hybrid DFT (HSE06) predicts that an N vacancy with added Cl near the Al2SiO5/GaN(0001) interface (interface 1 (Al2SiO5 on Ga-polar GaN(0001)), 1.5 Å into the GaN) (remark: one site in one model; shallow levels aren't counted) has a q (E_VBM ≤ E_F ≤ E_CBM, GaN) of 2 e.